Computed values

perovskite KVF3 by DFT-PBEsol (remark: not the ground state) -> highest spin magnetic moment among all atomic sites 2.553 μB